r2SCAN gives MgO8SnSrTi2 (space group Cm) a cell volume per atom of 12.6 Å³ per atom.